Crystal & Symmetry & Case & Theory & Remark & Mobility of holes in the photodiode [cm²/(V s)] \\
\hline
tetragonal chalcocite (Cu$_{2}$S) & - & wavelength: 530, thickness: 500, diameter: 5, bias: 0, gap: HSE06, bands: semilocal, hole mobility: 2.7 & a device simulation on DFT inputs & with an input set by hand & 2.7 \\
rhombohedral CdGa$_{4}$Sb$_{4}$Se & R3m & wavelength: 940, thickness: 600, diameter: 5, bias: 1.2, gap: HSE06, bands: hse06, hole mobility: 270 & a device simulation on DFT inputs & with an input set by hand & 270.0 \\
sapphire (Al$_{2}$O$_{3}$) & - & - & AMSET (on r2SCAN's bands) & - & 18.7 \\
thortveitite (Sc$_{2}$Si$_{2}$O$_{7}$) & - & wavelength: 193, thickness: 2000, diameter: 50, bias: 3, gap: HSE06, bands: semilocal, electron mobility: 41 & AMSET (on r2SCAN's bands) & with an input set by hand & 3.8 \\
monoclinic CaBiSe$_{2}$Br & C2/m & wavelength: 355, thickness: 2000, diameter: 80, bias: 5, gap: HSE06, bands: semilocal, electron mobility: 30 & AMSET (on r2SCAN's bands) & with an input set by hand & 2.0 \\
ZrSi2O6 & C2/c & wavelength: 248, thickness: 2000, diameter: 50, bias: 3, gap: HSE06, bands: semilocal, hole mobility: 70 & a device simulation on DFT inputs & with an input set by hand & 70.0 \\